Calculated properties

Ti₄MnSe₈ in C2/m / DFT (r2SCAN) / magnetic moment 0.24 μB per atom